α-quartz SiO2, point defect Cu_{i}, charge 0, spin 1/2, about C2 symmetry, nucleus: O with 2 Si at 1.63 to 1.64 Å and 1 Cu at 2.15 Å, 2.15 Å from the atom with the most spin, mean of 2 alike by r2SCAN on HSE06 geometries (remark: this charge is never the stable one) → quadrupole coupling eQVzz/h of ¹⁷O -4.86 MHz, net spin on the atom (in its Voronoi cell) 0.018 electrons
monoclinic HfO2 (space group P21/c), point defect P_{O}, charge +2, spin 1/2, on the O site with 3 Hf at a mean 2.08 Å, about C1 symmetry, nucleus: O with 1 P at 1.69 Å and 3 Hf at 2.20 to 2.26 Å, 1.69 Å from the atom with the most spin by r2SCAN on HSE06 geometries (remark: this charge is never the stable one) → quadrupole coupling eQVzz/h of ¹⁷O -4.86 MHz, net spin on the atom (in its Voronoi cell) 0.067 electrons